Calculated properties

* RuCo2CuAl4 (I4/mmm): PBEsol+DMFT largest lasting moment of a d shell in the paramagnet 0.127 μB, largest instantaneous moment of a d shell 1.362 μB, mass enhancement of the quasiparticles 1.239
* ScNi5 (P6/mmm): PBEsol+DMFT largest lasting moment of a d shell in the paramagnet 0.171 μB, largest instantaneous moment of a d shell 1.030 μB
* Co$_2$HfSi$_2$ (No. 139), substitutional gold impurity at the silicon site, on 1 of 10 sublattice sites: PBEsol+DMFT largest lasting moment of a d shell in the paramagnet 0.118 μB, largest instantaneous moment of a d shell 1.376 μB
* CrP$_4$ (No. 15), (001) facet, 5.3 Å thick film: PBEsol+DMFT largest lasting moment of a d shell in the paramagnet 0.992 μB, largest instantaneous moment of a d shell 2.176 μB, mass enhancement of the quasiparticles 1.850